Simulation summary

According to rev-vdW-DF2, F2 adsorbed on bare cubic TaN(100), distorted (coverage 0.65 per nm², reacted: split into 2 × F (on Ta), 1 F-F bond opened) (remark: the thin slab distorts; the surface is metastable, as it has a lower form) has a shortest F_ads–Ta_surf bond distance of 1.91 Å.